First-principles data

1. amorphous InGaZnO4 of low density (5.24 g/cm³), O atom (neighbours Ga at 1.90 Å (which has 4 O), Ga at 1.95 Å (4 O), Zn at 2.11 Å (4 O), In at 2.27 Å (6 O)), defect-free, quenched sample 6: LAK ΔSCF on r2SCAN geometries (remark: not checked against measurements; a learned potential made the glass) O 1s chemical shift in binding energy, referenced to the average of all O sites in the defect-free film 0.85 eV
2. amorphous indium gallium oxide with an atomic In:Ga ratio of 3:1, O atom (of a hydroxyl; neighbours In at 2.08 Å (which has 5 O), In at 2.19 Å (6 O); H at 0.970 Å; 0.97 Å from the defect) at interstitial H (charge +1; as a hydroxyl; nearest metals In at 2.6 Å, In at 2.6 Å, Ga at 2.8 Å, In at 2.8 Å and In at 3.2 Å): r2SCAN ΔSCF (remark: a learned potential made the glass; includes a lasting rearrangement of the glass; without the cell's charged background, about 0.2 eV higher per unit of positive charge) O 1s chemical shift in binding energy, referenced to the average of all O sites in the defect-free film 1.62 eV